Calculated properties

## MoSi2-type Au$_{2}$Al, (100) surface plane, thickness t = 8.3 Å
HSE06 results
remark: doubtful: it includes the strain energy of another functional's geometry
surface energy γ: 1.24 J/m²

## AlGa$_{4}$N$_{3}$As$_{2}$ in P1
PET-OMat-S+D3(BJ) (machine-learned potential) results
modulus of rigidity (Hill average): 70.88 GPa
VRH Young's modulus: 176.1 GPa
highest zone-center phonon frequency of the computed cell: 644.7 cm-1
ΔE$_{mix}$ vs. C2 Ga$_{5}$N$_{3}$As$_{2}$ and C2 Al$_{5}$N$_{3}$As$_{2}$: 9.858 meV per atom
VRH Poisson's ratio: 0.242
empirically estimated Vickers hardness: 10.70 GPa

## SnZnS$_{2}$, In substitutional on Zn in a sheet, 1-in-8 replacement
AM05 results
remark: doubtful
conduction band minimum below the vacuum level: 4.64 eV

## Ru5Rh in R32, neutral C interstitial, 24-atom cell
r2SCAN+SOC results
DOS near E$_{F}$ (about ±0.4 eV): 0.855 states/eV per atom

## BaNbO3 in P63/mmc, Sb substituting for Nb, 1 in 8
r2SCAN results
lattice parameter along the a axis: 5.969 Å
cell parameter along the c axis: 9.947 Å
mean dopant–neighbour distance over the 6 closest atoms: 2.450 Å
relative variation of the volume per atom: 5.428 %

## Mg$_{3}$IrAu$_{2}$ in P4/mmm, (110) surface plane, thickness t = 13.4 Å
PET-OMAD-S (machine-learned potential) results
surface energy γ: 1.21 J/m²

## V$_{2}$Se$_{3}$ in C2/m, neutral Se vacancy (site 1 of 3), 30-site supercell
PBEsol+DMFT results
maximum PM-phase persistent d-shell moment: 0.698 Bohr magnetons
maximum instantaneous local moment of a d shell: 2.082 Bohr magnetons

## Au$_{6}$InBi$_{5}$ in R32
HSE06 results
DOS near E$_{F}$ (about ±0.4 eV): 0.356 states/eV per atom

## TiPdIn in P-62m, (10-10) surface, 17.6 Å film
SevenNet-l3i5 (machine-learned potential) results
surface energy γ: 1.13 J/m²

## BaScAuS$_{3}$ in Cmcm, (110) surface plane, thickness t = 7.6 Å
r2SCAN results
ionisation energy: 5.21 eV

## LaAlPbGe in P3m1
LDA results
formation energy from the elements: -0.38 eV per atom

## SiO2, (10-11) film, about 14 Å thick, with S for the outermost O
HSE06 results
conduction band minimum below the vacuum level: 4.86 eV

## ScInS$_{3}$ in Cmc2$_{1}$, free-standing 2D crystal, 1 ML
rVV10 results
ionisation energy: 6.64 eV

## Y3AuZn2 in P4/mmm
OFR2 results
DOS near E$_{F}$ (about ±0.4 eV): 0.710 states/eV per atom

## ScGe$_{2}$ in Cmcm
HSE06 results
DOS near E$_{F}$ (about ±0.2 eV): 0.305 states/eV per atom

## CdS in R3m, (11$\bar{2}$0) surface plane, thickness t = 6.2 Å
PBEsol results
ionisation energy: 6.02 eV
measured: CdS (P63mc): ionisation energy 7.21 eV